formula	symmetry	case	theory	remark	result	expt.
TS2 for cleavage of the Si–N bond of SiF3–NHSiH3 (silicon nitride cluster model) by aqueous HCl	-	3 further explicit waters, etchant at 1 mol/L, its parts already together, associative path; at this point: 2 H transfers	ωB97M-V/SMD//B3LYP-D4	-	Si-N Wiberg bond order (bond to the leaving group) 0.65; intrinsic atomic orbital charge on the central Si 2.02 e; intrinsic atomic orbital charge on the leaving N -1.09 e	-
the first intermediate in the aqueous cleavage of the Ge-Si bond of Ge(OSiH3)2(SiH3)-SiH3 (a cluster model of SiGe under its native oxide) by F⁻	-	3 further explicit waters, etchant at 1 mol/L, associative path; at this point: adduct	ωB97M-V/SMD//B3LYP-D4	-	Ge-Si Wiberg bond order (bond to the leaving group) 0.93; intrinsic atomic orbital charge on the central Ge 0.86 e; intrinsic atomic orbital charge on the leaving Si 0.42 e; Ge-F Wiberg bond order (new bond) 0.16	-
otherwise Cl-terminated Si(001)-(2×1)	-	reaction GaCl3(g) → GaCl2* + Cl* (dissociative adsorption) at the two atoms of one dimer (bare Si and bare Si), 2.36 nm² simulation cell	rev-vdW-DF2//r2SCAN+rVV10	r2SCAN+rVV10 missed its lab check on barriers; the saddle may be that of another motion	activation barrier (from the adsorbed state) 0.43 eV; transition-state energy (relative to the separated reactants) -0.58 eV; reverse barrier 1.65 eV	-
wurtzite AlN with Sr on 25% of the cation sites and Ti on 25% of the cation sites	-	stress-free, one quasi-random Al24Sr12Ti12N48 cell	r2SCAN+rVV10	-	mean Bader charge of Al 2.48 e; mean Bader charge of Sr 1.44 e; mean Bader charge of Ti 1.98 e; mean Bader charge of N -2.09 e	-
HCl-dosed m-HfO2(-111), initially clean, at an uptake of 10.7 HCl nm⁻²	-	in-plane supercell area: 1.31 nm2	r2SCAN+rVV10	a rebuilt layer, which a real surface needn't reach	highest occupied level of the slab's upper half (relative to vacuum) -8.27 eV; lowest unoccupied level of the slab's upper half (relative to vacuum) -4.52 eV	-
bilayer α-In2Se3 (tetrahedral sides facing away from each other) sliding from AbBcA BaCcB to AbBcA CbAaC stacking	-	out-of-plane pressure of 2 GPa, stacking labeled bottom to top, anions in uppercase	r2SCAN+rVV10	not checked against measurements; a layer's own planes slip at some shifts, so it may keep its form only by symmetry	lattice constant (fixed at the lone layer's) 4.028 Å; change in the electrostatic potential step (vacuum above minus below) -69.0 mV; switchable 2D polarization (half the magnitude of the change in the vertical dipole per area) 0.306 pC/m	-
amorphous oxide of In and Ga in the atomic ratio 3:1	-	In atom (with a share of the trapped electrons; neighbours O at 2.09, 2.26, 2.29 and 2.35 Å; nearest metal Ga at 2.75 Å; 3.53 Å from the defect) at interstitial H (charge -1; as a hydroxyl; nearest metals In at 2.6 Å, Ga at 2.8 Å, Ga at 2.8 Å, In at 2.9 Å and Ga at 3.0 Å)	r2SCAN ΔSCF	not checked against measurements; a learned potential made the glass; it may ionize in a larger cell; metals trap two of the electrons, and in HSE06 such forms are almost never as stable as charge +1; without the cell's charged background, about 0.2 eV higher per unit of positive charge	core-level In 3d binding-energy shift (relative to its element's mean in the defect-free film) -0.60 eV	-
CH3CCH* dissociation to CH3CC* + H* at the (10-15) surface of ruthenium	-	-	rev-vdW-DF2	this method missed its lab check	activation barrier from the adsorbed reactant 0.13 eV; energy of the transition state relative to the gas-phase reactant -3.11 eV	-
HF2⁻-mediated Si–O bond scission in the SiO2 model cluster Si(OH)F2-OSiH3 in water	-	3 additional explicit water molecules, 1 M etchant, associative mechanism	ωB97M-V/SMD//B3LYP-D4	this method missed its lab check; the change with temperature is unreliable	Gibbs energy barrier at 80 °C (largest rise from the reactants or any minimum reached first) 37.0 kJ/mol; log10 of the Eyring rate per bond in s⁻¹ (80 °C, 1 mol/L of etchant) 7.4	-
aniline adsorbed on amorphous InGaZnO4 with 6.9 OH per nm²	-	coverage 0.86 per nm², intact	r2SCAN+rVV10	not checked against measurements; one small patch, and a learned potential made the glass; the surface is metastable, as it has a lower form	adsorption energy (negative if bound) -1.28 eV	-
β-TiCl3	-	-	optB88-vdW//rev-vdW-DF2	not checked against measurements; has imaginary modes; open d shells are described poorly without a U	formation energy -1.88 eV per atom	TiCl3 (phase not stated): formation enthalpy -165 kcal/mol (298 K)
Ti	P63/mmc	N trapped at a vacancy, vacancies in equilibrium, under 1 bar of N2, if no compound forms	r2SCAN+rVV10 on rescaled r2SCAN geometries	not checked against measurements; a site further from the vacancy may bind it more; beyond the dilute limit, so only a formal value	log10 of the solubility in N atoms per host atom (100 °C) 20.9; log10 of the solubility in N atoms per host atom (400 °C) 9.9; log10 of the solubility in N atoms per host atom (800 °C) 4.9	-
gaseous NbO(OMe)⁺	-	doublet, cation of: methoxooxoniobium	ωB97X-D3(BJ)	-	zero-point energy 1.228 eV; lowest harmonic wavenumber 91 cm-1; highest harmonic wavenumber 3193 cm-1	-
(Mg, Zr)-codoped w-AlN with Mg on 16.7% and Zr on 16.7% of cation sites	-	film orientation (0001), +2% biaxial strain, Al32Mg8Zr8N48 simulation cell, one quasi-random structure	DFT (r2SCAN)	not checked against measurements	longitudinal sound speed along c at open circuit 8.39 km/s	-
(Mg, V)-codoped w-AlN with Mg on 16.7% and V on 8.33% of cation sites	-	zero pressure, one Al36Mg8V4N48 SQS	DFT (PBEsol)	the same calculation in r2SCAN+rVV10 missed its lab check	optical permittivity perpendicular to c 5.37; optical permittivity along c 5.71	-
Σ41 (540)[001] symmetric tilt grain boundary in rock-salt TiN	-	-	RPBE	not checked against measurements; a lower structure may exist	grain boundary energy 1.540 J/m²	-
amorphous multicomponent oxide with In, Ga and Zn cations in a mole ratio of 10:1:1	-	O atom (neighbours In at 2.15 Å (which has 3 O), In at 2.17 Å (5 O), In at 2.19 Å (5 O), In at 2.37 Å (6 O); 2.45 Å from the defect) at an O vacancy (charge 0; the missing O was bonded to 3 In; nearest metals In at 1.5 Å, In at 1.9 Å, In at 2.6 Å, In at 3.0 Å and In at 3.5 Å)	DFT (r2SCAN)	not checked against measurements; a learned potential made the glass; with the core hole its sign may differ	initial-state O 1s binding-energy shift (relative to its element's mean in the defect-free film) 0.40 eV; initial-state O 1s binding-energy shift (relative to the same atom without the defect) 0.41 eV	-
amorphous oxide of In and Zn in the atomic ratio 1:1	-	O atom (bonded to 2 In and 2 Zn; 3.34 Å from the defect) at interstitial H (charge -1; as H on metal; nearest metals Zn at 1.6 Å, Zn at 1.8 Å, In at 2.6 Å, In at 2.8 Å and Zn at 3.2 Å)	LAK on r2SCAN geometries	such values missed their lab check; a learned potential made the glass; usually not the lowest form at this charge; includes a lasting rearrangement of the glass	quadrupole coupling C_Q of ¹⁷O 2.18 MHz	-
clean Pt(111) surface	-	reaction Ru(C6H6)(chd) → C12H13Ru* + H* (by C-H scission; Ru(C6H6)(chd) = (benzene)(1,3-cyclohexadiene)ruthenium), 1.07 nm² periodic slab model	RPBE//r2SCAN+rVV10	r2SCAN+rVV10 missed its lab check on barriers; its electronic state is in doubt; the saddle may be that of another motion	transition-state energy (relative to the separated reactants) 1.27 eV	-
PF* → F* + P* on Al/Ni-terminated NiAl(110)	-	-	RPBE//rev-vdW-DF2	not checked against measurements	reaction energy (each species adsorbed separately) -0.66 eV	-
amorphous oxide of Ga and Zn in the atomic ratio 1:2	-	O atom (of a hydroxyl; neighbours Ga at 1.92 Å (which has 4 O), Zn at 1.98 Å (4 O); H at 0.969 Å; 0.97 Å from the defect) at interstitial H (charge -1; as a hydroxyl; nearest metals Ga at 2.3 Å, Zn at 2.4 Å, Ga at 2.7 Å, Ga at 2.8 Å and Zn at 2.9 Å)	DFT (r2SCAN)	such values missed their lab check; a learned potential made the glass; metals trap two of the electrons, and in HSE06 such forms are almost never as stable as charge +1	quadrupole coupling C_Q of ¹⁷O -6.44 MHz; field-gradient asymmetry η 0.61	-
Ni_Cu in the outermost atomic layer of Cu(110)	-	-	rev-vdW-DF2	-	height of Ni above the clean surface's top atoms -0.07 Å; displacement of Ni from the lattice site 0.07 Å; distance from Ni to the nearest Cu 2.40 Å; Bader charge of Ni -0.08 e; largest displacement of a host atom 0.03 Å	-
bare Ru(0001) versus amorphous TiO2 with 4.1 OH per nm²	-	initial uptake of (benzene)(1,3-cyclohexadiene)ruthenium with no inhibitor, precursor at 10 Pa	transition-state theory on rev-vdW-DF2//r2SCAN+rVV10 (no better than guessing on published processes)	this method missed its lab check on sticking probabilities; first steps on ideal surfaces, not a film's selectivity; one patch of a glass that a learned potential made; the limits are for a further step that takes 1 s or no time; this approach missed its lab check on selectivity; uptake on Ru(0001) may be too high; uptake on TiO2 may be too low	lower limit of log10 of the uptake rate on Ru(0001) over that on TiO2 (150 °C) 0.6; lower limit of log10 of the uptake rate on Ru(0001) over that on TiO2 (250 °C) 1.6; lower limit of log10 of the uptake rate on Ru(0001) over that on TiO2 (350 °C) 2.3; upper limit of log10 of the uptake rate on Ru(0001) over that on TiO2 (150 °C) 6.3; upper limit of log10 of the uptake rate on Ru(0001) over that on TiO2 (250 °C) 8.8; upper limit of log10 of the uptake rate on Ru(0001) over that on TiO2 (350 °C) 10.6	-
amorphous Al2O3 with 7.2 OH per nm²	-	MoF6 adsorbed on a full inhibitor layer of butylphosphonic acid (bound by BuPO3H2 + OH* → PC4H10O3* + H2O; 5.4 per nm²), 1.11 nm² cell	HSE06-D3(BJ)//r2SCAN+rVV10	not checked against measurements; one patch of a glass that a learned potential made; the reference layer relaxed to a lower form; the slab has a lower form	molecular adsorption energy (negative if bound) -0.37 eV	-
OH on unpassivated GaN(10-10)	-	molecular adsorption, coverage 1.01 nm⁻²	RPBE-D3//r2SCAN+rVV10	not checked against measurements	adsorption energy (negative if bound) -2.64 eV	-
gaseous AsClBr2	-	name: dibromochloroarsine	ωB97M-V//ωB97X-D3(BJ)	not checked against measurements	adiabatic ionization energy 9.94 eV; vertical electron affinity 0.49 eV; adiabatic electron affinity 1.98 eV; anion vertical detachment energy 4.01 eV	-
Pd/h-BN (one Pd atom, pristine unsupported monolayer)	-	-	HSE06+rVV10 on r2SCAN+rVV10 geometries	the same calculation in r2SCAN+rVV10 missed its lab check	binding energy (at its deepest site, against the free atom, positive if bound) 0.99 eV; energy relative to the free atom (at the transition state for passing through) 6.58 eV	-
ligand redistribution WCl6(g) + AlI3(g) → WCl5I(g) + AlClI2(g)	-	-	transition-state theory with Eckart tunneling on ωB97M-V//ωB97X-D3(BJ)	not checked against measurements	log10 of the reaction probability per collision (100 °C, high-pressure limit) -7.3; log10 of the reaction probability per collision (200 °C, high-pressure limit) -7.0; log10 of the reaction probability per collision (300 °C, high-pressure limit) -6.8; log10 of the reaction probability per collision (400 °C, high-pressure limit) -6.6	-
gas-phase reaction Sn(tBu)(NMe2)3 + NH3 → Sn(tBu)(NH2)(NMe2)2 + HNMe2	-	-	PBE0-D3(BJ)	not checked against measurements	reaction enthalpy at 298 K -1.2 kJ/mol; reaction entropy at 298 K and 1 bar 34 J/(mol K)	-
few-layer WS2 (4 layers, stacking order AbA CaC AbA BaB)	-	site letters run upward through the stack, cations lowercase and anions uppercase	r2SCAN+rVV10	not checked against measurements	mean electrostatic potential at layer 2's atoms minus layer 1's (from the bottom) 60.6 mV; electron transfer upward from layer 1 to layer 2 -1.74 ×10¹² cm⁻²; mean electrostatic potential at layer 3's atoms minus layer 2's (from the bottom) -54.9 mV; electron transfer upward from layer 2 to layer 3 1.72 ×10¹² cm⁻²; mean electrostatic potential at layer 4's atoms minus layer 3's (from the bottom) -7.4 mV; electron transfer upward from layer 3 to layer 4 0.05 ×10¹² cm⁻²	-
amorphous multicomponent oxide with In, Ga and Zn cations in a mole ratio of 2:1:1	-	In atom (with a share of the trapped electrons; neighbours O at 2.10, 2.14 and 2.26 Å; nearest metal Zn at 2.76 Å; 4.51 Å from the defect) at an O vacancy holding one H (charge -1; as H on metal; the missing O was bonded to 2 Ga and 1 Zn; nearest metals Ga at 1.7 Å, Ga at 1.9 Å, Zn at 2.4 Å, Ga at 2.6 Å and Ga at 3.7 Å)	r2SCAN ΔSCF	not checked against measurements; a learned potential made the glass; the structure isn't a minimum in HSE06; metals trap two of the electrons, and in HSE06 such forms are almost never as stable as charge +1; without the cell's charged background, about 0.2 eV higher per unit of positive charge	core-level In 3d binding-energy shift (relative to its element's mean in the defect-free film) -0.15 eV	-
gas-phase dissociation Mo(NtBu)Cl2 → MoCl2 + NtBu	-	-	ωB97M-V//ωB97X-D3(BJ)	not checked against measurements	bond dissociation energy at 0 K 4.78 eV	-